formula, system, method, remark, EA [eV]
PbAt2, "sheet, two layers, parallel, At over a deeper At", HSE06 hybrid DFT, -, 3.8
Ag2BrI, "sheet, two layers, parallel, I over a hollow", rev-vdW-DF2, doubtful, 5.1
Ca2In2S5, "ultrathin sheet, two layers, parallel, S over In", HSE06+D3, -, 4.4
SnHgSe2, "ultrathin sheet, two layers, parallel, Se over Se", HISS, doubtful, 4.2
NiO2, "sheet, two layers, parallel, O over a deeper O", DFT-LDA, -, 7.2
CaTlSCl, ultrathin sheet, HSE06 hybrid DFT, doubtful, 4.0
Po2Bi2S, "ultrathin sheet, two layers, parallel, Po over Bi", r²SCAN+D4, -, 4.3
cadmium dibromide (CdBr2), "ultrathin sheet, two layers, parallel, Br over a deeper Br", r²SCAN+D3(BJ), -, 3.9
NbS2H, "sheet, two layers, parallel, S over S", rev-vdW-DF2, -, 4.5
Te2As2S, "ultrathin sheet, two layers, parallel, Te over As", DFT-LDA, -, 4.3
LaFI2, sheet, TASK, -, 3.1
CrSCl, "sheet, two layers, turned 180°, Cl over Cr", rVV10, doubtful, 5.5
lutetium oxide bromide (LuOBr), ultrathin sheet, vdW-DF-C09, -, 3.4